Simulation summary

[RPBE] Sn segregant at the N-terminated Ru(0001)/TiN(111) coincidence interface, one solute atom per 1.01 nm², matched at 16:13 surface cells, rotated by 13.9°, TiN strained by 0.3% and 0.3% (remark: not checked against measurements; an idealized interface, with no sites tried inside the TiN): segregation energy from a substitutional site in bulk Ru (negative if bound) (most stable site) = -0.34 eV
[r2SCAN on r2SCAN+rVV10 geometries] amorphous HfO2 with 6.7 OH per nm², F atom (in CHF2; bonded to C) of reacted CF2 (turned into CHF2 (with H from the slab, on Hf and O)), coverage 0.84 per nm² (remark: one small patch, and a learned potential made the glass; other products may be lower): Bader charge of F (ground state) = -0.68 e, Bader charge of F (with the core hole, counting its charge) = 0.06 e, adsorbate's gain of Bader electrons with the core hole (which overstates the charge transfer) = 0.23
[HSE06 on r2SCAN+rVV10 geometries] wurtzite AlN co-doped with Sr (25% of cation sites) and Sn (25% of cation sites), stress-free, one quasi-random Al24Sr12Sn12N48 cell (remark: this method missed its lab check): computed band gap (counting any defect levels) = 1.02 eV
[r2SCAN ΔSCF on r2SCAN+rVV10 geometries] clean TiN(100), surface Ti atom (bonded to 5 N, and to Ga of the adsorbate; 0.1 Å below the adsorbate-free surface's top heavy atom) beside intact adsorbed GaCl3, coverage 0.86 per nm² (remark: its lab check passed, but had no case like this; partly dissociated, with a bond stretched by over 18%; at best metastable, as a reacted form is lower): core-level Ti 2p3/2 binding-energy shift (relative to the substrate's own line) = 0.14 eV, initial-state part of the Ti 2p3/2 shift (relative to the substrate's own line) = 0.21 eV, final-state (screening) part of the Ti 2p3/2 shift (relative to the substrate's own line) = -0.07 eV